Calculated properties

The reaction O-H* + Ru(acac)2(CO)2 → O-Ru(acac)(CO)2* + Hacac (Ru(acac)2(CO)2 = bis(acetylacetonato)dicarbonylruthenium) on OH-covered Cu2O(100) (5.6 bridging OH per nm²), a model for native Cu oxide (cell footprint 1.43 nm²) was studied in HSE06-D3(BJ)//r2SCAN+rVV10 (remark: r2SCAN+rVV10 missed its lab check on barriers; a higher saddle may lie on the way; an unconfirmed saddle), where its activation barrier from the adsorbed state equals 1.08 eV and its energy of the transition state with respect to the separated reactants equals -0.12 eV. SiF3CH3 on the (111) surface of iridium was studied in detailed balance with unit sticking on r2SCAN+rVV10//rev-vdW-DF2 (remark: the same calculation in rev-vdW-DF2 missed its lab check on binding energies), where its log10(k_des/s⁻¹) at 200 °C equals 11.3, its log10(k_des/s⁻¹) at 300 °C equals 11.9 and its log10(k_des/s⁻¹) at 400 °C equals 12.3. Pt5P2 (C2/c) (r2SCAN structure, axes b < c < a) was studied in r2SCAN + SOC, where its resistivity scaling figure of merit ρλ (constant-λ approximation, from orientation-averaged σ) equals 22.1 ×10⁻¹⁶ Ω m². Within optB88-vdW//rev-vdW-DF2, the reaction W((CH3)3CN)2(N(CH3)2)* → W((CH3)3CN)2* + N(CH3)2* on W(110) (remark: this method puts whole depositions too far uphill) is found to have a reaction energy with each species adsorbed separately of -0.46 eV. Substitutional Fe in bcc Mo was studied in DFT-PBEsol (remark: this method missed its lab check), where its principal value of the isotropic elastic dipole tensor, P (positive = expansive) equals -6.1 eV. Al0.75Sc0.25N with 2.08% cation-site In doping in the layered-hexagonal (h-BN-type) phase, layers held planar (zero external stress, random alloy modelled by one Al35Sc12InN48 SQS) was studied in DFT (LDA) (remark: not checked against measurements), where its relative energy with respect to the wurtzite phase equals 79.7 meV per formula unit. Within DFT (r2SCAN), an In atom (bonded to 5 O; 2.85 Å from the defect) at interstitial H (charge +1; as a hydroxyl; nearest metals In at 2.6 Å, In at 2.6 Å, In at 2.7 Å, In at 2.8 Å and In at 2.8 Å) in non-crystalline In-Zn oxide of metal composition In:Zn = 1:1 (remark: such values missed their lab check, which had only other elements; a learned potential made the glass; includes a lasting rearrangement of the glass) is found to have a ¹¹⁵In quadrupolar coupling constant C_Q of -283 MHz and a quadrupolar asymmetry parameter ηQ of 0.42. One He atom in Si4O5N2 glass (at one supercell's bottleneck, ringed by 7 Si, 3 N and 4 O atoms and centred 2.21 Å from the nearest atom of the empty host, with a closest He–O contact of 2.33 Å) was studied in r2SCAN+rVV10 (remark: a learned potential made the glass), where its jump distance equals 6.3 Å, its maximum net displacement of a glass atom in the jump over the barrier equals 0.0 Å, its diffusion barrier of that individual hop from its less stable site, with coarser settings equals 0.16 eV and its single-hop migration barrier from the deeper site (coarser settings) equals 0.22 eV. The reaction Si-H + H2O → Si-OH + H2 of one molecule with one Si-H bond in amorphous silicon nitride with excess silicon and 13 at.% incorporated H (SiN:H, simulated as Si52N56H16) (a single 1.48 Å bond taken as typical, Si under attack has 1 Si–H and 3 Si–N bonds, leaving H is bonded to 1 Si) was studied in r2SCAN+rVV10 (remark: this method missed its lab check on reaction energies; the glass is a bond-switching model), where its final-state energy relative to the free reactant molecule and pristine glass (by-product in the gas phase, negative if exoergic) equals -1.23 eV. the dissociation of adsorbed BH3 into adsorbed BH2 and H on Cl-precovered Ru(0001) (5.9 Cl atoms per nm²) (1.02 nm² of surface per periodic cell) was studied in optB88-vdW//rev-vdW-DF2 (remark: the same calculation in rev-vdW-DF2 missed its lab check on clean surfaces' barriers), where its reaction barrier measured from the adsorbed reactant equals 0.23 eV, its reverse Ea relative to isolated adsorbed products equals 0.45 eV and its TS energy shift, covered minus clean surface, gas-referenced equals 0.61 eV. Within r2SCAN + a Boltzmann size-effect model, CrB-type NbB (Cmcm) (averaged over orientations, single crystal with fully diffuse surfaces) (remark: not checked against measurements; its bulk resistivity comes from a calculation that missed its lab check) is found to have an electrical resistivity at T = 295 K for a square cross-section interconnect line with 5 nm width of 39.1 μΩ·cm, an electrical resistivity at T = 295 K for a square cross-section interconnect line with 10 nm width of 24.5 μΩ·cm, an electrical resistivity at T = 295 K for a square cross-section interconnect line with 20 nm width of 17.0 μΩ·cm and an electrical resistivity at T = 295 K for a square cross-section interconnect line with 50 nm width of 12.5 μΩ·cm. Within RPBE//rev-vdW-DF2, the reaction Al(dmap)(CH3)2* → Al(CH3)2* + dmap* on Al-terminated θ-CuAl2(001) (dmap: 1-dimethylamino-2-propoxide) is found to have a reaction barrier measured from the adsorbed reactant of 1.05 eV and an ETS relative to the gas-phase reactant of 0.86 eV. The reaction O-H* + ZrCl4 → O-ZrCl3* + HCl on amorphous SiO2 with 4.1 OH per nm² (1.45 nm² cell, gas at 10 Pa) was studied in transition-state theory on optB88-vdW//r2SCAN+rVV10 (remark: not checked against measurements; one patch of a glass that a learned potential made; the slab has a lower form), where its EA (Arrhenius) for volatile product desorption at 250 °C equals 0.41 eV and its common logarithm of k_des in s⁻¹ for the volatile product at 250 °C equals 11.7. polar Pca2₁ orthorhombic Hf0.5Zr0.5O2 ((111) epitaxial film, biaxial strain of -1%, alloy modelled by one Hf16Zr16O64 SQS, spatially uniform switching by oxygen transit through the metal planes, via Pbcm) was studied in DFT (LDA) (remark: the same calculation in r2SCAN+rVV10 missed its lab check; real films switch at far lower fields), where its forward intrinsic coercive field (maximum-slope estimate from the switching path) equals 16.1 MV/cm and its intrinsic coercive field from max. dE/dP along the path, backward switching equals 16.2 MV/cm. Within ωB97M-V//ωB97X-D3(BJ), the gas-phase dissociative electron attachment e⁻ + MoMe3 → MoMe2 + CH3⁻ (remark: not checked against measurements) is found to have a reaction threshold energy from thermochemistry at 0 K of 2.45 eV. Within ωB97M-V/SMD//B3LYP-D4, the aqueous cleavage of the Ge-Ge bond of GeH2(GeH3)-GeH3 (a cluster model of germanium) by HO2⁻ (keeping its O-O bond) (1 M etchant, +3 explicit H2O, direct reaction, no adduct formed) (remark: this method missed its lab check; ωB97M-V's barriers for Ge and SiGe are far above those from measured etch rates) is found to have an activation free energy at 25 °C (largest rise from the reactants or any earlier minimum) of 105.6 kJ mol⁻¹, a log10 of the pseudo-first-order Eyring rate constant per bond in s⁻¹ at 25 °C and 1 mol/L etchant of -5.7 and a common logarithm of the per-bond second-order rate constant k2 in L mol⁻¹ s⁻¹ (Eyring theory, 25 °C, infinite dilution) of -5.7.